| compound | space group | case | functional | result |
|---|---|---|---|---|
| NbTaSc2O8 | P2, #3 | - | r2SCAN | formation energy per atom -3.46 eV per atom |
| Cs2ScI5 | P4/mmm | -0.75% uniaxial strain along [001] | optB86b-vdW | theoretical E_gap 1.93 eV |